Li8Se3SO16 in P2 by GW (G0W0 from r²SCAN) => lowest photon energy hν with α ≥ 10 μm⁻¹ 8.265 eV, optical reflectivity at a wavelength of 589 nm 4.801 %, index of refraction at 589 nm 1.561, optical extinction coefficient at a wavelength of 589 nm 0.000, index of refraction at 193 nm 1.687, optical extinction coefficient at a wavelength of 193 nm 0.000